As2Ga3In4Sb5 (space group #1), neutral Ga_As (next to 1 Ga and 5 In), 28-atom cell
functional: DFT (PBEsol)
density of states within about 0.4 eV of the Fermi energy: 0.506 states/eV per atom

Cr3Hf2Si (space group #194), Y_Hf, 8.33% Y
functional: SCAN+rVV10
density of states within about 0.4 eV of the Fermi energy: 0.897 states/eV per atom

MoSe8TaW2 (space group #187), neutral Li_i, 36-atom cell
functional: rVV10
density of states within about 0.4 eV of the Fermi energy: 0.383 states/eV per atom

Ag2S6TeV3 (space group #189), N_S (4-fold site), 16.7% N
functional: DFT (LDA)
density of states within about 0.4 eV of the Fermi energy: 0.514 states/eV per atom

VRuTe3 (space group R-3)
functional: hybrid DFT (HSE06)
density of states within about 0.4 eV of the Fermi energy: 0.497 states/eV per atom
degree of spin polarisation around E_F: 18.22 %
maximum site-projected spin moment: 2.562 μ_B

BaNi4O8 (space group #166), Co_Ni (site 1 of 2), 25% Co
functional: DFT (PBEsol)
density of states within about 0.4 eV of the Fermi energy: 0.592 states/eV per atom
degree of spin polarisation around E_F: 33.14 %
net spin magnetisation per cell: 0.910 μ_B
maximum site-projected spin moment: 0.234 μ_B

AlCo4Ti3 (space group #123), Hg_Al, 1 in 4
functional: r2SCAN+rVV10
density of states within about 0.4 eV of the Fermi energy: 0.398 states/eV per atom
degree of spin polarisation around E_F: 75.26 %
net spin magnetisation per cell: 10.87 μ_B
maximum site-projected spin moment: 1.175 μ_B

AuPdS4V2 (space group #164), Mn_V, 1 in 8
functional: SG4
density of states within about 0.4 eV of the Fermi energy: 0.405 states/eV per atom